DFT results

Calculations on the band of the wag of NH2 bonded to Si (mixed with the Si-N stretch of NH2 bonded to Si; the higher in wavenumber of 2 such; one mode per cell) at the reacting site after the step N-H* + MoO2Cl2 → N-MoO2Cl* + HCl on Si(100)-(2×1) surface made up of H–Si–Si–NH2 dimers with all NH2 groups on one side of the row (cell covering 1.2 square nanometres) with rev-vdW-DF2 (remark: not checked against measurements; the product may have lower forms) yield an IIR per cell (E ⊥ surface) of 24 km/mol. Calculations on C2H6 on bare alpha-Al2O3(0001) (undissociated, 0.73 molecules/nm²) with ωB97M-V//r2SCAN+rVV10 yield an adsorption energy E_ads (negative = exothermic) of -0.51 eV. Calculations on a substitutional fluorine impurity (F_O) in low-density (5.24 g cm⁻³) amorphous InGaZnO4 (average over sites, Fermi energy at the conduction band bottom, with respect to ½F2 and ½O2) with HISS (remark: a learned potential made the glass; not checked against measurements; some of its traps are shallow in r2SCAN, and may ionise in a larger cell) yield a charged-state formation energy (q = -1) of 0.13 eV. Calculations on atomic F adsorbed on α-quartz SiO2(0001) with 9.7 F per nm² (coverage of 0.70 nm⁻²) with r2SCAN+rVV10 (remark: a bond of the surface opens) yield a net charge of the adsorbed species by Bader partitioning of -0.85 e, a VL shift upon adsorption of 0.02 eV and a modulus of the adsorbate's Hirshfeld-projected spin magnetic moment of 0.00 Bohr magnetons. With r2SCAN-D4/SMD//B3LYP-D4, we obtain for the cleavage of the Si–H bond in Si(SiH3)3-H (Si cluster model) by aqueous OH⁻ (3 added explicit waters, c(etchant) = 1 mol/L, along the associative path) (remark: this method missed its lab check) a Gibbs free energy barrier at 25 °C (largest rise from the reactants or any preceding minimum) of 64.7 kJ/mol and a log10 of the per-bond transition state theory rate in s⁻¹ at 25 °C in 1 M etchant of 1.5. With ωB97M-V/SMD//B3LYP-D4 with 12 explicit outer waters, we obtain for aqueous-phase [Hg(NH3)4]2+ (singlet with a tetrahedral ligand arrangement) a net IAO charge on the outer-sphere waters of 0.19 e. With ωB97M-V/SMD//B3LYP-D4 with no outer waters, we obtain for ligand substitution in water (C6H4O2²⁻ + [Cr(H2O)6]³⁺ ⇌ [Cr(C6H4O2)(H2O)4]⁺ + 2 H2O) (ligand, in any protonation state: catecholate) (remark: this method missed its lab check; the method's mean absolute error on like measurements is 8.1 log units) a log10 of the complex formation constant at 25 °C of 46.1 and a standard free energy of reaction (ΔG°_r, 25 °C) of -263.2 kJ/mol. With r2SCAN+rVV10, we obtain for Ce-doped polar orthorhombic ZrO2 (Pca2₁) with Ce on 6.25% of cation sites ((111) film, εxx = εyy = +3%, single SQS cell (Zr30Ce2O64)) an average Z*_Born(Ce) of 5.48 e, an average Z*_Born(Zr) of 5.40 e and an average Z*_Born(O) of -2.70 e. Calculations on the reaction [C11H19O2]* + RuO4 → [C11H19O2]O2RuO2* at a full inhibitor layer of 2,2,6,6-tetramethyl-3,5-heptanedione (enol) (bound by Hthd + NH2* → C11H19O2* + NH3; 1.7 per nm²), less one molecule per cell, on amorphous Si3N4 with 4.3×10¹⁴ cm⁻² NH2 and 4.3×10¹⁴ cm⁻² NH (A = 1.16 nm², P = 10 Pa) with transition-state theory on r2SCAN+rVV10 (remark: not checked against measurements; its edge-sharing tetrahedra may be unusually reactive; one patch of a glass that a learned potential made; the product can fall back, so it assumes a further step that takes 1 s; the reference layer relaxed to a lower form; the slab has a lower form; with estimated vibrations) yield a log₁₀ of the net reaction rate per surface site (s⁻¹) at 150 °C, side reactions ignored of 3.2, a log₁₀ of the net reaction rate per surface site (s⁻¹) at 250 °C, side reactions ignored of 1.6 and a log₁₀ of the net reaction rate per surface site (s⁻¹) at 350 °C, side reactions ignored of -0.6. With rev-vdW-DF2, we obtain for a bilayer of H-MoSTe (Te-Mo-S from the bottom) on WSe2 in AbA CaC stacking (sites lettered from the bottom, anions in capitals, strained to a common lattice) (remark: not checked against measurements; sensitive to the choice of valence shells) an energy relative to AbA BcB stacking of -6.61 meV per unit cell and a vertical separation between the closest atomic planes of neighboring layers of 3.362 angstrom. Calculations on the etch step (*Ge)3GeH + HF(g) + NH3(g) → (*Ge)3GeF + H2(g) + NH3(g) (HF replacing H, with NH3 as the proton's relay) on Ge(111), with one H on each top Ge atom (1.25 nm² cell) with HSE06-D3(BJ)//r2SCAN+rVV10 (remark: r2SCAN+rVV10 missed its lab check on barriers) yield an activation barrier relative to the adsorbed reactants of 1.38 eV, a barrier height relative to the separated reactants of 0.56 eV and a ΔE‡_rev (adsorbed products → TS) of 1.08 eV. Calculations on F⁻-induced scission of the Ge-H bond of Ge(GeH3)(OH)2-H (a Ge model cluster) in water (3 added explicit waters, c(etchant) = 1 mol/L, along the associative path) with ωB97M-V/SMD//B3LYP-D4 (remark: this method missed its lab check) yield a Gibbs free energy of the reactant complex relative to the separated reactants at 25 °C of 29.4 kJ/mol, a first transition-state free energy referenced to the reactants at infinite separation (germanium–fluorine bond formation, 25 °C) of 49.2 kJ/mol, a ΔG of the first intermediate (adduct) vs. separated reactants at 25 °C of 42.3 kJ/mol, a ΔG(isolated reactants → transition state 2) for cleavage of the Ge–H bond at 25 °C of 133.5 kJ/mol, a ΔG of the second intermediate vs. separated reactants (bond broken, new group bound to the center, 25 °C) of 133.1 kJ/mol and a free energy of the third transition state (2 hydrogen transfers) relative to the isolated reactants at 25 °C of 146.3 kJ/mol. Calculations on the gas-phase dissociation SH(NEt2)⁻ (in loosely held pieces) → SH⁻ + NEt2 with ωB97M-V//ωB97X-D3(BJ) (remark: not checked against measurements) yield an energy of dissociation at 0 K of 0.43 eV. Calculations on the reaction OH* + aniline → NHPh* + H2O on m-HfO2(-111) with surface hydroxyls present as bridging OH (2.3 nm⁻²) and terminal OH (2.3 nm⁻²) (cell footprint 1.31 nm²) with HSE06-D3(BJ)//r2SCAN+rVV10 (remark: r2SCAN+rVV10 missed its lab check on barriers; a lower path may exist; an unconfirmed saddle) yield an activation energy from the adsorbed state of 1.16 eV and a TS energy relative to separated reactants of -0.60 eV. Calculations on magnesium substituting for aluminum at the 180-degree domain wall on (10-10) in wurtzite AlN (zigzag IDB* kept flat while moving past a defect of charge -1, one per 94 Å² of wall, crystal biaxially strained by +4% in the basal plane) with PBEsol on r2SCAN+rVV10 geometries (remark: not checked against measurements; uncorrected for its images' field, which can attract the wall) yield a barrier to the wall stepping through the defect in the more favourable direction of 1.634 eV, a barrier to the wall stepping through the defect in the less favourable direction of 1.836 eV, a largest overall uphill energy for the domain wall to get past the defect, easier of the two directions of 1.913 eV and an overall energy barrier for the domain wall to pass the defect, harder direction of 1.923 eV. With B2GP-PLYP-D3(BJ)//ωB97X-D3(BJ), we obtain for the gas-phase dissociative ionization e⁻ + InMe3(NHMe2) → InMe3⁺ + HNMe2 + 2 e⁻ (remark: not checked against measurements) a reaction threshold energy from thermochemistry at 0 K of 8.79 eV. With r2SCAN+rVV10 on r2SCAN geometries, we obtain for cleavage along a (111) plane decorated with He interstitials in aluminum in Fm-3m, #225 (1 He per 4 primitive in-plane unit cells (planar density 3.63 × 10¹⁴ cm⁻²), electrically neutral cell, fracture plane between layers initially 2.30 Å apart) (remark: not checked against measurements; the guests by themselves already part the crystal) a change in the work of rigid separation from the pure host value, per helium atom of -2.34 eV, a critical stress σc for rigid cleavage, estimated at the r²SCAN peak-stress opening of 3.90 GPa and a relative change in maximum cleavage stress with respect to the pristine crystal, estimated at the separation where the r²SCAN traction peaks of -72.2 %. With r²SCAN, we obtain for a vacant N site near the interface of Si3N4 on both polar faces of GaN (1.5 Å into the amorphous Si3N4 from interface 1, the Ga face, (0001), of GaN against Si3N4, at a site bonded to 1 Ga + 2 Si, Fermi level at the VBM of GaN, against N2 molecules) (remark: one site in one model; the defect moves or rebonds away from this site; not checked against measurements) a ΔHf (q = +1) of 0.91 eV, a ΔHf (q = 0) of 2.82 eV and a ΔHf (q = -1) of 4.25 eV. With harmonic transition-state theory on rev-vdW-DF2, we obtain for the reaction SiI3CH3* → CH3* + SiI3* on Si-terminated Mo3Si(110) (remark: this method missed its lab check on barriers) a 200 °C forward rate constant, log10(k/s⁻¹) of -3.4, a 300 °C forward rate constant, log10(k/s⁻¹) of -0.5, a 400 °C forward rate constant, log10(k/s⁻¹) of 1.5, a log10 of the site-normalized backward rate constant in s⁻¹ at unit coverages, 300 °C of -2.1 and a log10 of the reactive uptake coefficient per gas-surface collision at T = 300 °C of -0.1. Calculations on CH3-precovered (5.6 nm⁻²), Al-terminated RuAl(100) with adsorbed RuF4 (1.07 nm² of surface per periodic cell) with rev-vdW-DF2 (remark: the layer rearranges into a higher form than its reference, and a lower one may exist) yield a net charge of the adsorbed species by Bader analysis of -2.72 e, a Δφ on adsorption of 0.43 eV and a highest harmonic wavenumber of the adsorbate of 472 1/cm. With ωB97M-V//ωB97X-D3(BJ), we obtain for the gas-phase dissociative ionization e⁻ + Ge(GeH3)Cl3 → GeCl3 + GeH3⁺ + 2 e⁻ (remark: not checked against measurements) a reaction threshold energy from thermochemistry at 0 K of 10.72 eV. Calculations on a Zn atom (neighbours O at 1.89, 1.94, 1.99 and 2.02 Å; nearest metal Ga at 3.05 Å; 3.98 Å from the defect) at an O vacancy (charge +2; the missing O was bonded to 3 In and 1 Zn; nearest metals Zn at 2.1 Å, In at 2.5 Å, In at 2.8 Å, In at 2.9 Å and Zn at 3.2 Å) in a-InGaZnO (In:Ga:Zn = 5:1:3) with HSE06 ΔSCF on r2SCAN geometries (remark: not checked against measurements; a learned potential made the glass; includes a lasting rearrangement of the glass; without the cell's charged background, about 0.2 eV higher per unit of positive charge) yield a ΔBE(Zn 2p) relative to the Zn mean in the defect-free film of -0.10 eV. Calculations on Cl on O's site in amorphous In-Ga-Zn oxide (In:Ga:Zn = 2:3:1) (charge +1, as a chloride ion, with Cl bonded to Ga at 2.27 Å, Zn at 2.40 Å, In at 2.62 Å) with r²SCAN (remark: a learned potential made the glass) yield a harmonic wavenumber of the highest localised defect vibration (host immobilised) of 357 1/cm and a Bader charge on that Cl atom of -0.63 e. With RPBE on r2SCAN geometries, we obtain for Mg on Al's site in CuAl2 in I4/mcm (rich limits set by the pure elements or spontaneous vacancies, ignoring other compounds) (remark: not checked against measurements) a solution energy of Mg under Cu-rich conditions, relative to bulk Mg of -0.07 eV and a solution energy of Mg under Al-rich conditions, relative to bulk Mg of 0.16 eV. Calculations on the gas-phase reaction BCl2(NHEt) → BCl2 + NHEt with a collision-limit estimate on CCSD(T)//PBE0-D3(BJ) (remark: not checked against measurements) yield an upper-limit estimate of log10(k∞ / s⁻¹) at T = 200 °C of -40.8, an upper-limit estimate of log10(k∞ / s⁻¹) at T = 300 °C of -30.3 and an upper-limit estimate of log10(k∞ / s⁻¹) at T = 400 °C of -22.9. With rev-vdW-DF2//r2SCAN+rVV10, we obtain for atomic N adsorbed on 4H-SiC(0001), with one H on each top Si atom (coverage 1.02 per nm², reacted: NH (with H from the surface, on Si)) (remark: not checked against measurements; other products may be lower) a reaction energy for chemisorption from the gas, with reaction at the surface (negative = exothermic) of -3.80 eV. Calculations on Ti-doped polar orthorhombic ZrO2 (Pca2₁) with Ti on 6.25% of cation sites (biaxially strained (+1%) (111) film, single Zr30Ti2O64 SQS, coherent polarization reversal by exchange of the polar and nonpolar spacer layers) with r²SCAN (remark: not checked against measurements) yield an energy barrier for polarization reversal of 27.6 meV per formula unit, a relative energy of the reversed state (initial state = 0, dopants not redistributed) of 0.0 meV per formula unit and a Ps = ΔP/2 along the c axis of 44.6 μC/cm2. With r²SCAN, we obtain for the H-La pair (H_{i}–La_{Zr}) in baddeleyite (zirconium dioxide) (charge -2, C1 symmetry, atom: the defect's H, with 2 Zr, 4 O and 1 La as neighbours) a largest principal self-force constant with all other atoms frozen of 6.16 eV/Å², a middle eigenvalue of the on-site force-constant matrix with all other atoms held fixed of 5.27 eV/Å², an on-site force constant along the softest direction (all other atoms fixed) of 2.98 eV/Å² and a harmonic ZPE(H) − ZPE(D) of 60 meV. Calculations on the gas-phase dissociative ionization e⁻ + HfF4(thf) → HfF3(thf)⁺ + F + 2 e⁻ (thf: tetrahydrofuran) with ωB97M-V//ωB97X-D3(BJ) (remark: not checked against measurements) yield a reaction threshold energy from thermochemistry at 0 K of 12.35 eV. With r2SCAN+rVV10, we obtain for one H2 molecule in borosilicate glass with four B to 15 Si (modelled as Si30B8O72) (remark: not checked against measurements; the glass is a bond-switching model) a median over 5 cells of the minimum solution energy (relative to the free gas, negative if bound) of -0.13 eV and a ZPE-corrected solution energy at the most stable site (relative to the free gas, negative if bound, median of 5 cells) of -0.07 eV. Calculations on scission of surface-bound RhH(CO)3 into surface-bound RhH(CO)2 and CO on Rh(111) with rev-vdW-DF2 (remark: this method puts whole depositions too far uphill) yield a reaction energy with each species adsorbed separately of -0.42 eV. Calculations on A15 Nb3Ga (r2SCAN-optimized geometry) with r2SCAN + Boltzmann transport with a constant mean free path (remark: not checked against measurements; the lattice has imaginary phonons at 295 K in one or more functionals) yield a transverse Lorentz-force magnetoresistance Δρ/ρ (mean over three axes, B × MFP = 100 T nm) of 3.3 %, a transverse Lorentz-force magnetoresistance Δρ/ρ (mean over three axes, B × MFP = 1000 T nm) of 70 %, a longitudinal orbital MR (three-axis average, field × mean free path = 100 T nm) of 1.1 % and a longitudinal orbital MR (three-axis average, field × mean free path = 1000 T nm) of 11 %.